Computed values

CGeSi₄ [Cm, no. 8]
functional: PET-OMat-S (machine-learned potential)
remark: without LO-TO splitting
highest Γ-point phonon frequency: 711 cm-1

La₃P₂Te [Immm, no. 71]
functional: WC
density of electronic states g(E) within roughly 0.2 eV on either side of the Fermi level: 0.324 states/eV per atom

NbVO₅ [Ama2, no. 40]
functional: HSE06
G_Hill: 10.16 GPa
E_VRH: 28.91 GPa
max. Γ phonon freq. (computed cell): 1080 cm-1
mixing energy relative to V₂O₅ and Nb₂O₅ in the Cc structure: -30.69 meV/atom
VRH Poisson's ratio: 0.422
speed of sound (longitudinal, polycrystalline): 5.348 km/s

BaBiSbO₆ [P312, no. 149]
functional: r2SCAN+D3(BJ)-ATM
mean atomic volume: 16.5 Å³/atom

Al₆P₃As₂Sb [Pmm2, no. 25]
functional: PET-MAD-S 1.6 (machine-learned potential)
ΘD (elastic): 412.5 K

KMg₂Cd₂As₃ [R-3m, no. 166]
functional: r2SCAN0
computed band gap Eg: 1.72 eV

HfZr₃Pd₂ [P4mm, no. 99], at 8 GPa
functional: r2SCAN
lowest zone-centre optic mode frequency (negative when imaginary): 75.39 cm-1

palladinite (palladium monoxide), +2% uniaxial strain along [001]
functional: HSE06
computed band gap Eg: 0.87 eV
lab value: unstrained PdO (P42/mmc): band gap = 1.0 eV